When monoclinic germanium(IV) sulfide (GeS2) (P21/c) is calculated with HSE06+BSE, the binding energy of the lowest direct exciton is 0.947 eV and the refractive index at 589 nm with excitons is 2.398. In experiments on GeS2 (amorphous), the refractive index is 2.2 (at 589 nm).
We ran HSE06+BSE on cubic Cs2ThCl6 (Fm-3m) (remark: doubtful) and found that its binding energy of the lowest direct exciton is 2.126 eV, its energy of the lowest bright exciton is 4.799 eV and its refractive index at 589 nm with excitons is 1.772.
We ran HSE06+BSE on C6H7ClO3 (P1) and found that its binding energy of the lowest direct exciton is 2.297 eV, its energy of the lowest bright exciton is 5.636 eV and its refractive index at 589 nm with excitons is 1.693.
When triclinic Sc2Si4O11 (P-1) (under uniaxial strain of +1.6% in the [100] direction, other dimensions fixed) is calculated with G0W0+BSE, the binding energy of the lowest direct exciton is 1.745 eV, the energy of the lowest bright exciton is 6.322 eV and the refractive index at 589 nm with excitons is 1.619.
We ran HSE06+BSE on tetragonal magnesium acetylide (MgC2) (P42/mnm) (-0.8% (001) biaxial strain) and found that its binding energy of the lowest direct exciton is 0.485 eV, its reflectance at 589 nm is 12.78 % and its refractive index at 589 nm is 2.113.
We ran G0W0+BSE on C2F6S (P21/m) and found that its binding energy of the lowest direct exciton is 3.818 eV, its energy of the lowest bright exciton is 5.504 eV and its refractive index at 589 nm with excitons is 1.445.
When orthorhombic C3H5N3O8 (Cmc21) (P = 8 GPa) is calculated with HSE06+BSE, the binding energy of the lowest direct exciton is 3.795 eV and the energy of the lowest bright exciton is 4.414 eV.
We ran HSE06+BSE on C14H14N4O6 (P-1) (at 0.5 GPa) and found that its binding energy of the lowest direct exciton is 1.565 eV.
We ran G0W0+BSE on orthorhombic iodine pentafluoride (IF5) (Cmc21) (P = 3 GPa) and found that its binding energy of the lowest direct exciton is 2.137 eV, its energy of the lowest bright exciton is 6.061 eV and its refractive index at 589 nm with excitons is 1.590.
When monoclinic Na2AuGaF6 (C2/m) is calculated with HSE06+BSE, the binding energy of the lowest direct exciton is 3.155 eV.
We ran HSE06+BSE on Rb3SbF6 (R3) and found that its binding energy of the lowest direct exciton is 1.894 eV, its energy of the lowest bright exciton is 3.818 eV and its refractive index at 589 nm with excitons is 1.650.
When trigonal Ba2Al3InO8 (P3) is calculated with HSE06+BSE, the binding energy of the lowest direct exciton is 0.883 eV, the energy of the lowest bright exciton is 3.824 eV and the refractive index at 589 nm with excitons is 1.812.